Bi2Sb4SeTe8 (Cm), +3% biaxial strain in the (100) plane
functional: r²SCAN+D3(BJ)
mean atomic volume: 33.8 Å3/atom

Ti4CN3 (Pm-3m)
functional: GFN1-xTB (tight binding)
Voigt–Reuss–Hill shear modulus: 116.5 GPa
VRH-averaged elastic modulus E: 301.8 GPa
elastic stiffness coefficient c11: 400.8 GPa
elastic stiffness coefficient c12: 168.0 GPa
elastic stiffness coefficient c44: 116.6 GPa
polycrystalline Poisson's ratio ν (Hill average): 0.295

B2 LiMg (Pm-3m)
functional: PET-MAD-S 1.6 (machine-learned potential)
mean atomic volume: 20.2 Å3/atom

AlNO4 (I-4)
functional: DFT (PBE)
computed smallest valence-to-conduction band gap at the same k-point: 6.593 eV